Simulation summary

[r²SCAN+SOC] trigonal HfTiN (P3m1), neutral titanium antisite on the hafnium site, 27-atom cell, from the pure elements (remark: doubtful: it includes the strain energy of another functional's geometry): ΔEf = -0.13 eV
[PET-OMat-S (machine-learned potential)] monoclinic ordered Cd0.2Zn0.8Se0.2Te0.8 (Cm), neutral tellurium-site vacancy (site 2 of 4), 30-atom cell, from the pure elements: ΔEf = 1.76 eV
[PBEsol] orthorhombic ScCoSn4 (Fmmm), neutral tin-site vacancy (site 1 of 2), 24-atom cell, from the pure elements: ΔEf = 1.48 eV
[LDA] orthorhombic PdCu5Zn6 (Cmmm), neutral carbon in an interstitial position, 36-atom cell, from the pure elements (remark: doubtful: it includes the strain energy of another functional's geometry): ΔEf = 2.46 eV
[SCAN+rVV10] hexagonal ScV3B8 (P6/mmm), neutral vanadium antisite on the scandium site, 48-atom cell, from the pure elements (remark: doubtful: it includes the strain energy of another functional's geometry): ΔEf = 1.11 eV
[PBEsol] orthorhombic Ta3Mo5 (Cmmm), neutral molybdenum antisite on the tantalum site (site 2 of 2), 32-atom cell, Mo-rich: ΔEf = -0.12 eV
[HSE06] orthorhombic TaWSe4 (Pmma), neutral tungsten-site vacancy, 24-atom cell, from the pure elements (remark: doubtful: it includes the strain energy of another functional's geometry): ΔEf = 3.75 eV
[r²SCAN] monoclinic Zr2FeSi2 (C2/m), neutral iron-site vacancy, 30-atom cell, from the pure elements: ΔEf = 1.23 eV
[r²SCAN+SOC] Sr2Ag4In3Al (P-4m2), neutral In vacancy (4-fold site), 30-atom cell, from the pure elements (remark: doubtful: it includes the strain energy of another functional's geometry): ΔEf = 1.19 eV
[r²SCAN] tetragonal TaCu2Al (P4/mmm), neutral aluminum-site vacancy, 32-atom cell, from the pure elements: ΔEf = 2.05 eV
[r²SCAN+rVV10] Sc3ZrO6 (P21/m), neutral Sc vacancy (site 1 of 3), 40-atom cell, from the pure elements: ΔEf = 3.79 eV
[PBEsol] tetragonal HfPd2Si2 (I4/mmm), neutral hafnium-site vacancy, 25-atom cell, from the pure elements: ΔEf = 3.10 eV
[HSE06] rhombohedral La8As3Se5 (R-3m), neutral lanthanum-site vacancy (next to 2 As and 4 Se), 32-atom cell, from the pure elements (remark: doubtful: it includes the strain energy of another functional's geometry): ΔEf = 2.82 eV
[HSE06] tetragonal MgRh2Ni (I-4m2), neutral rhodium-site vacancy (site 2 of 2), 32-atom cell, from the pure elements (remark: doubtful: it includes the strain energy of another functional's geometry): ΔEf = 1.53 eV
[PBEsol] triclinic Ba5Mg4In4 (P-1), neutral hydrogen in an interstitial position, 26-atom cell, from the pure elements: ΔEf = -0.65 eV
[MACE-MPA-0 (machine-learned potential)] CuCoNiS4 (Imma), neutral Cu vacancy, 28-atom cell, from the pure elements: ΔEf = 0.99 eV
[MACE-MPA-0 (machine-learned potential)] tetragonal Co8Ge (I4/mmm), neutral carbon in an interstitial position, 27-atom cell, Ge-rich: ΔEf = 0.76 eV
[PBEsol] hexagonal SrPt4B (P6/mmm), neutral platinum-site vacancy (13-fold site), 36-atom cell, from the pure elements: ΔEf = 1.88 eV
[PET-OMat-S (machine-learned potential)] cubic TiNb15 (Pm-3m), neutral niobium-site vacancy (site 3 of 4), 32-atom cell, Ti-rich: ΔEf = 2.55 eV
[HSE06] rhombohedral NaRhSe2 (R-3m), neutral rhodium antisite on the selenium site, 28-atom cell, from the pure elements (remark: doubtful: it includes the strain energy of another functional's geometry): ΔEf = 3.20 eV
[HSE06] monoclinic In5GaAs2Sb4 (Pm), neutral antimony interstitial, 24-atom cell, from the pure elements (remark: doubtful: it includes the strain energy of another functional's geometry): ΔEf = 1.27 eV
[PET-OMat-S (machine-learned potential)] Ta4Al5 (I4/mmm), neutral H interstitial, 27-atom cell, Ta-rich: ΔEf = 0.18 eV
[r²SCAN] tetragonal AmOCl (P4/nmm), neutral copper in an interstitial position, 24-atom cell, from the pure elements (remark: doubtful: it relaxed to a cell whose proportions differ from the given one's by over 8%): ΔEf = 1.58 eV
[PBEsol] rhombohedral Sc2PBi (R3m), neutral phosphorus antisite on the bismuth site, 28-atom cell, from the pure elements: ΔEf = -0.09 eV